Simulation summary

- pair of neutral F and Ni atoms in vacuum, most stable electronic state found, E = 0 for the dissociated atoms: scalar-relativistic LDA (remark: not checked against measurements) interaction energy (0.9 Å apart) 47.62 eV, interaction energy (1 Å apart) 25.42 eV, interaction energy (1.1 Å apart) 11.71 eV, interaction energy (1.2 Å apart) 3.513 eV, interaction energy (1.3 Å apart) -1.197 eV, interaction energy (1.4 Å apart) -3.765 eV
- diamond-cubic Ge (Fd-3m), interstitial Li, charge +1, no free-carrier scattering, 1e20 defects/cm³: r2SCAN + T-matrix and Boltzmann transport (remark: this method missed its lab check on dopants that give free carriers) reduction of the lattice thermal conductivity at 300 K 10 %, added thermal resistivity at 300 K 1.9 m K/kW
- slab model of the orthorhombic Pca21 Hf0.5Zr0.5O2 (101) surface (free-standing, 6 cation layers), polar axis along c, alternating Hf and Zr planes, clean surfaces: r2SCAN+rVV10 (remark: not checked against measurements) effective coordination number in cation layer 1 (counted from the polarization's positive face) 4.6, effective coordination number in cation layer 2 (counted from the polarization's positive face) 5.8, effective coordination number in cation layer 3 (counted from the polarization's positive face) 6.1, effective coordination number in cation layer 4 (counted from the polarization's positive face) 6.0, effective coordination number in cation layer 5 (counted from the polarization's positive face) 6.0, effective coordination number in cation layer 6 (counted from the polarization's positive face) 4.7
- Zr(NEtMe)4 adsorbed on bare MgO(100), not dissociated, surface concentration 0.71E14 cm-2: r2SCAN+rVV10 (remark: not checked against measurements) adsorption energy (negative if bound) -1.85 eV
- Cu (Fm-3m), Mn on Cu's site at the top of the slip by 1/6[11-2] on (111): RPBE on r2SCAN geometries (remark: not checked against measurements) segregation energy (on the site nearest the fault plane, negative if bound) -0.014 eV
- diamond cubic Si (Fd-3m), interstitial Ir, charge 0, spin 1/2, about Cs symmetry, nucleus: Si with 4 Si at 2.33 to 2.52 Å and 1 Ir at 2.44 Å, 3.96 Å from the atom with the most spin, mean of 2 alike: DD-PBE0 on HSE06 geometries net spin on the atom (in its Voronoi cell) 0.028 electrons
- bare Rh(111) slab, Si atom (in CH3Cl2Si; bonded to C and 2 Cl, and to Rh of the surface) of reacted SiMeCl3 (split into CH3Cl2Si (on Rh) and Cl (on Rh)), at a coverage of 1.01/nm²: RPBE ΔSCF on r2SCAN+rVV10 geometries (remark: its lab check passed, but had no case like this; other products may be lower) core-level Si 2p3/2 binding energy (from the Fermi level, calibrated to one measured line) 100.86 eV
- HfF4(100), reaction Hf(CF3COO)2* + F* + CF3COOH(g) → Hf(CF3COO)3* + HF(g) at a top Hf atom (originally bonded to 6 F), 1.52 nm² cell: RPBE//r2SCAN+rVV10 (remark: not checked against measurements) reaction energy of the ligand's uptake 0.42 eV
- InAl7N8 (indium aluminum nitride) (Cm, no. 8), hafnium replacing aluminum, ordered alloy, Wyckoff position 4b, coordinated by 4 N at an average distance of 1.89 Å: r2SCAN with HSE06 band edges (remark: a lower state may be missing; a further charge may be stable; this method missed its lab check) highest stable charge 1 e, lowest stable charge 0.00 e
- amorphous SiO2 surface with an OH density of 4.1 nm⁻², reaction O-H* + HfCp2Me2 → O-Hf(C5H5)2Me* + CH4 (HfCp2Me2 = bis(cyclopentadienyl)dimethylhafnium) at a full inhibitor layer of bis(dimethylamino)dimethylsilane (bound by SiMe2(NMe2)2 + H* → SiC4H12N* + C2H7N; 2.1 per nm²), less one molecule per cell,, supercell area of 1.45 nm²: r2SCAN+rVV10 (remark: one patch of a glass that a learned potential made; the reference layer relaxed to a lower form; the slab has a lower form) reacting H-C distance at the transition state 1.47 Å, reacting Hf-O distance at the transition state 2.68 Å, reacting O-H distance at the transition state 1.14 Å, reacting Hf-C distance at the transition state 2.43 Å
- amorphous InGaZnO4, In atom (bonded to 6 O; to 5 O without the defect; 3.83 Å from the defect) at interstitial H (charge -1; as H on metal; nearest metals Ga at 1.6 Å, Zn at 2.0 Å, Ga at 2.8 Å, In at 3.0 Å and Ga at 3.3 Å): LAK on r2SCAN geometries (remark: such values missed their lab check, which had only other elements; a learned potential made the glass; usually not the lowest form at this charge; includes a lasting rearrangement of the glass) quadrupole coupling C_Q of ¹¹⁵In 229 MHz
- slab model of the orthorhombic Pca21 HfO2 (011) surface (free-standing, 8 cation layers), polarization along c, 1 NH2⁻ adsorbed on the positive surface and 1 H⁺ on the negative surface per 37 Å² cell: PBEsol on r2SCAN+rVV10 geometries (remark: not checked against measurements) surface energy (mean of both faces, relative to the crystal and free NH3 at 0 K) 1.28 J/m², energy relative to the bulk monoclinic (P21/c) phase and free NH3 at 0 K 431.0 meV per cation, energy of the crystal that it was cut from relative to the bulk monoclinic (P21/c) phase 60.0 meV per cation